With PBEsol, we obtain for Fe5Si3 in P63/mcm, hexagonal an a of 6.611 Å and a c-axis lattice parameter of 4.622 Å. Experiment gives it a = 6.76, c = 4.736 Å (hexagonal P6_3/mcm, 298 K, zero-pressure value of quadratic fit to compression data, ADXRD in DAC).

Calculations on Bi2Mg2KRb in P4mm, tetragonal with r2SCAN yield an a of 4.932 Å, a c-axis lattice parameter of 8.599 Å, a density of 4.693 g/cm3, a nearest-neighbor distance averaged over all atoms of 3.236 Å and a mean separation ⟨d⟩ between bismuth and its 4 closest neighbors of 2.996 Å.

Calculations on a sheet of Sc2Sb2STe5 with r2SCAN yield an a of 4.090 Å, a cell length b of 7.451 Å, a nearest-neighbor distance averaged over all atoms of 2.766 Å, a height difference Δz between the highest and lowest atoms of 7.060 Å and a mean separation ⟨d⟩ between antimony and its 6 closest neighbors of 3.112 Å.

Calculations on TaCo2In in Fm-3m with r2SCAN yield an a of 6.128 Å, a density of 11.94 g/cm3, a nearest-neighbor distance averaged over all atoms of 2.654 Å and a minimum interatomic distance of 2.654 Å.

With r2SCAN, we obtain for GaTlO2 in Ima2, orthorhombic an a of 5.781 Å, a cell length b of 8.068 Å and a c-axis lattice parameter of 5.386 Å.

Calculations on CuNbO3 in P21/c with r2SCAN yield an a of 5.642 Å, a cell length b of 5.126 Å, a c-axis lattice parameter of 7.689 Å, a density of 6.133 g/cm3, a nearest-neighbor distance averaged over all atoms of 1.920 Å and a conventional unit cell angle β of 95.31 degrees.

With r2SCAN, we obtain for TiAg4 in I4/m an a of 6.501 Å, a c-axis lattice parameter of 3.983 Å, a density of 9.458 g/cm3, a nearest-neighbor distance averaged over all atoms of 2.828 Å and a minimum interatomic distance of 2.822 Å.

With r2SCAN, we obtain for MoTa3Si2C6 in P3m1, trigonal an a of 3.229 Å and a c-axis lattice parameter of 16.76 Å.

With r2SCAN, we obtain for a Ti-on-Hf substitution (12-fold site) in a sheet of HfSTe (on 1 of 12 sublattice sites) an a of 3.761 Å, a cell length b of 6.560 Å, a height difference Δz between the highest and lowest atoms of 3.766 Å, an average of the 2 shortest interatomic distances from the doping site of 2.469 Å and a change in the in-plane area per atom of -0.762 %.

With PBEsol, we obtain for Sc substituting for Hf in HfFe5 in F-43m (1 in 4) an a of 6.693 Å, an average of the 16 shortest interatomic distances from the doping site of 2.804 Å and a per-atom volume change ΔV/V_0 of -0.087 %.

Calculations on a (100)-oriented film of AlGaBaTe4 (slab thickness of about 8 Å, surface indexed in the ordered cell) with PBEsol yield an a of 6.662 Å, a cell length b of 8.421 Å, a nearest-neighbor distance averaged over all atoms of 2.752 Å and a height difference Δz between the highest and lowest atoms of 7.178 Å.

With r2SCAN, we obtain for Ru6TaHf5 in Immm, orthorhombic an a of 4.550 Å, a cell length b of 6.429 Å, a c-axis lattice parameter of 13.64 Å, a density of 13.98 g/cm3, a nearest-neighbor distance averaged over all atoms of 2.764 Å and a minimum interatomic distance of 2.754 Å.

With r2SCAN, we obtain for In3GeO6 in Cmc21, orthorhombic an a of 8.677 Å, a cell length b of 10.66 Å and a c-axis lattice parameter of 5.597 Å.

Calculations on a Si-on-Al substitution in Al3WHf2 in R-3m, rhombohedral (on 1 of 12 sublattice sites) with r2SCAN yield an a of 5.246 Å, a c-axis lattice parameter of 13.06 Å, an average of the 6 shortest interatomic distances from the doping site of 2.609 Å and a per-atom volume change ΔV/V_0 of -0.879 %.

With r2SCAN, we obtain for a Ti-on-Sc substitution (site 1 of 2) in In2Sc2YN5 in R3m, rhombohedral (dopant: Ti, 16.7%) an a of 3.289 Å, a c-axis lattice parameter of 39.87 Å, an average of the 6 shortest interatomic distances from the doping site of 2.178 Å and a per-atom volume change ΔV/V_0 of -0.941 %.

Calculations on Hf4CuZn in P4/mmm with r2SCAN yield an a of 3.176 Å and a c-axis lattice parameter of 11.27 Å.